First-principles data

| formula | space group | system | theory | remark | specific surface energy [J/m²] |
|---|---|---|---|---|---|
| monoclinic ScNiAl4 (110) | P21/m | 11.4 Å thin film | DFT (r2SCAN) | - | 1.71 |
| tetragonal Zr4NbC4 (001) | I4/m | 4.7 Å thin film | HSE12s | doubtful: it includes the strain energy of another functional's geometry | 1.81 |
| Mn2FeCo | I4/mmm | (100) surface, 3.4 Å film | MEAM (force field) | - | 1.83 |
| PtNi3 | I4/mmm | (100) surface, 9.0 Å film | optB88-vdW | doubtful: it includes the strain energy of another functional's geometry | 2.46 |
| σ-Ni2P2O7 (010) | P21/c | 4.9 Å thin film | r²SCAN+rVV10 | not the ground state | 0.95 |
| hexagonal SrRh2 (10-10) | P63/mmc | 14.0 Å thin film | DFT (r2SCAN) | - | 1.15 |
| MgTiNi | P4/nmm | (100) surface, 6.0 Å film | DFT (PBEsol) | - | 1.76 |
| orthorhombic Ni4GeSi (100) | Pmn21 | 7.5 Å thin film | MACE-MPA-0 (machine-learned potential) | - | 1.81 |
| tetragonal IrRh3 (100) | I4/mmm | 9.5 Å thin film | MS-B86bl | doubtful: it includes the strain energy of another functional's geometry | 2.82 |
| heazlewoodite-type Ni3Se2 (0001) | - | 9.5 Å thin film | DFT (LDA) | doubtful: it includes the strain energy of another functional's geometry | 1.63 |
| tetragonal Cu2AlBSe4 (100) | I-4 | 5.4 Å thin film | DFT (r2SCAN) | doubtful: the cells may differ in a second way, such as a distortion that only some of them made, so their differences needn't come from the stated change | 0.72 |
| GeSc2Te4 | I-4m2 | (100) surface, 8.7 Å film | DFT (r2SCAN) | - | 0.30 |
| orthorhombic YWN3 (010) | Ama2 | 7.2 Å thin film | PET-OMat-S+D3(BJ) (machine-learned potential) | - | 1.28 |
| tetragonal NpAu2Si2 (100) | I4/mmm | 8.3 Å thin film | DFT (LDA) | doubtful: it includes the strain energy of another functional's geometry | 1.58 |
| monoclinic Rh3Pt7 (100) | C2/m | 20.6 Å thin film | HISS | doubtful: it includes the strain energy of another functional's geometry | 2.05 |
| orthorhombic MgYAl4 (100) | Immm | 8.9 Å thin film | MS-B86bl | doubtful: it includes the strain energy of another functional's geometry | 1.08 |
| tetragonal Mg2SnSiAs4 (100) | I-4 | 9.0 Å thin film | DFT (r2SCAN) | - | 0.88 |
| hexagonal TaZn3 (0001) | P63/mmc | 11.1 Å thin film | hybrid DFT (HSE06) | doubtful: it includes the strain energy of another functional's geometry | 1.84 |
| tetragonal Sc3HfCu2 (110) | P4mm | 4.5 Å thin film | hybrid DFT (HSE06) | doubtful: it includes the strain energy of another functional's geometry | 1.27 |
| tetragonal SrRhGe3 (100) | I4mm | 4.4 Å thin film | DFT (PBEsol) | - | 1.01 |
| tetragonal La2Cr2CSi2 (100) | I4/mmm | 7.9 Å thin film | DFT (r2SCAN) | - | 1.06 |
| monoclinic PbSbO2I (010) | P21/m | 10.6 Å thin film | DFT (r2SCAN) | doubtful: it includes the strain energy of another functional's geometry | 0.30 |
| Lu2Si2O7 | P21/c | (010) surface, 10.6 Å film | PBEsol+D3 | doubtful: it includes the strain energy of another functional's geometry | 1.47 |
| orthorhombic MoCoNi2Si5 (100) | Imm2 | 7.6 Å thin film | hybrid DFT (HSE06) | doubtful: it includes the strain energy of another functional's geometry | 1.66 |